Simulation summary

When shandite Sn2Ni3S2 is calculated with optB88-vdW, the D(E) averaged from about 0.4 eV below to about 0.4 eV above EF is 0.485 states/eV per atom. We ran MACE-MPA-0 (machine-learned potential) on Li5NCl2(11-20) (space group R-3m) (3.6 Å thick film) and found that its surface energy per unit area is 0.4 J/m2. In the lab, SnTe (Fm-3m) shows a longitudinal speed of sound of 3.23 km/s (298 K), a transverse speed of sound of 1750 m/s (ultrasonic pulse echo) and a Debye temperature of 132 K (cubic). We ran DFT (PBEsol) on rock-salt tin telluride (space group Fm-3m) and found that its polycrystalline longitudinal sound velocity is 3.711 km s⁻¹, its polycrystalline transverse sound velocity is 2.192 km s⁻¹ and its Debye temperature from elastic constants is 230.4 K. We ran mBJ on tantalum substituting for hafnium (site 2 of 2) in Hf2GeSiO8 (space group I-4) (1 in every 4 substituted) and found that its net spin magnetic moment per cell is 1 μ_B and its maximum local spin moment is 0.844 μ_B. We ran rev-vdW-DF2 on a sheet of orpiment (As2S3) (space group P21/c) (1 layer) and found that its E_form is -0.1 eV/atom. Experimentally, WS2 (R3m) has an optical gap of 2.07 eV (3R). We ran PBE0 on 3R-tungsten disulfide and found that its calculated band gap is 2.1 eV. We ran DFT (PBEsol) on In3Ag2(0001) (space group P-3m1) (11.7 Å thick film) and found that its work function Φ is 4.2 eV. We ran WC on AuHf2(110) (space group I4/mmm) (6.8 Å thick film) (remark: doubtful: it includes the strain energy of another functional's geometry) and found that its surface energy per unit area is 2.1 J/m2. When a neutral indium vacancy defect in GaInPSb (space group R3m) (28-site supercell, all Δμ = 0 relative to the elemental phases) is calculated with DFT (PBE), the E_f is 0.7 eV. When Ca3SSe2(11-20) (space group P-6m2) (6.1 Å thick film) is calculated with HSE06@PBE, the electron affinity is 2.3 eV. When the (11-20) face of germanium monosulfide (GeS) (space group R3m) (22.6 Å thick film) is calculated with LAK (remark: doubtful: it includes the strain energy of another functional's geometry), the surface energy per unit area is -0.1 J/m2. When Al2NiMn (space group P4/mmm) is calculated with r2SCAN+rVV10, the D(E) averaged from about 0.4 eV below to about 0.4 eV above EF is 0.543 states/eV per atom, the near-EF spin polarization is -9.69 % and the maximum local spin moment is 2.692 μ_B. We ran DFT (PBE) on the (11-20) surface of In3Ga2P4As (space group R3m) (6.2 Å film) and found that its surface energy per unit area is 0.6 J/m2. When NbTaN(100) (space group P4/nmm) (4.7 Å thick film) is calculated with DFT (PBE), the average nearest-neighbor distance is 2.078 angstrom, the vertical distance between the film's topmost and bottommost nuclei is 3.202 angstrom and the shortest interatomic distance is 2.000 angstrom. We ran PBE+D3(BJ) on a two-dimensional crystal of CdI2-type vanadium ditelluride (4 ML) and found that its average nearest-neighbor distance is 2.674 angstrom, its thickness d from the bottommost to the topmost atom is 22.74 angstrom and its average layer spacing d_avg is 6.421 angstrom. When Ni6GeSi5 (space group Pm) is calculated with SevenNet-0 (machine-learned potential), the modulus of rigidity (Hill average) is 32.73 GPa and the Hill-averaged Young's modulus is 92.29 GPa. When Zn3HgCdS5(11-20) (space group R3m) (7.8 Å thick film) is calculated with PET-OMat-S (machine-learned potential), the surface energy per unit area is 0.3 J/m2. When a neutral interstitial hydrogen atom in 4H-tin diselenide (space group P63mc) (in-plane strain: -3% biaxial, plane: (0001), cell size: 24 atoms, μ_Se at the Se-rich limit) is calculated with SCAN (remark: doubtful: it includes the strain energy of another functional's geometry), the E_f is 0.9 eV. When a neutral thallium vacancy defect in thallium tetrafluoroaluminate (TlAlF4) (space group I4/mcm) (calculated in a cell of 24 atoms) is calculated with HSEsol, the calculated max. energy gap near EF is 4.698 eV. We ran DFT (r2SCAN) on the (001) surface of GdScO3 (space group Pnma) (10.9 Å film) (remark: doubtful: it includes the strain energy of another functional's geometry) and found that its surface energy per unit area is 1.5 J/m2. When ordered PdGe0.5Si0.5 (space group Pmc21) is calculated with PET-OMat-S (machine-learned potential), the volume per atom is 16 Å^3/atom. We ran DFT (PBEsol) on copper substituting for nickel in NiIrAs (space group P4/nmm) (x_Cu = 25%) (remark: doubtful: the average over energy may be far from the value at the Fermi level itself, and can even change the other way) and found that its D(E) averaged from about 0.4 eV below to about 0.4 eV above EF is 0.357 states/eV per atom. We ran DFT (PBE) on ordered TaAs0.5P0.5(010) (space group Imm2) (5.1 Å thick film) and found that its D(E) averaged from about 0.2 eV below to about 0.2 eV above EF is 0.823 states/eV per atom. We ran PET-OMat-S (machine-learned potential) on ordered Cd0.5Zn0.5S(11-20) (space group P3m1) (3.9 Å thick film) and found that its surface energy per unit area is 0.2 J/m2. When a slab cut parallel to the (11-20) plane of Mg2SrCO (film thickness ~8 Å, plane indexed on the ordered lattice, Ba replacing the outermost Sr atoms) is calculated with DFT (PBEsol) (remark: doubtful), the substituent–host nearest-neighbor distance in the film is 2.594 angstrom. We ran SevenNet-0+D3(BJ) (machine-learned potential) on a two-dimensional crystal of YLaGeI2 (space group R3m) (layer count 1) and found that its E_form is -1.4 eV/atom. When MoWS2Te2 (space group Cm) is calculated with rev-vdW-DF2, the electron effective mass m* is 0.56 m_0. When rutile germanium dioxide(100) (space group P42/mnm) (9.0 Å thick film) is calculated with SevenNet-0 (machine-learned potential), the surface energy per unit area is 0.8 J/m2. We ran DFT (PBEsol) on the (100) surface of η2-AlCu (space group C2/m) (13.7 Å film) and found that its D(E) averaged from about 0.2 eV below to about 0.2 eV above EF is 0.269 states/eV per atom. We ran DFT (PBEsol) on Ni4WHf(100) (space group C2/m) (15.6 Å thick film) and found that its D(E) averaged from about 0.2 eV below to about 0.2 eV above EF is 0.635 states/eV per atom. We ran DFT (PBEsol) on the (010) surface of Hg6SeTe5 (space group Cm) (6.8 Å film) and found that its surface energy per unit area is 0.2 J/m2. Experimentally, GaN (F-43m) has a band gap of 3.3 eV (zincblende, 0 K). We ran HSE06@PBE on zinc-blende gallium nitride and found that its calculated band gap is 3.0 eV.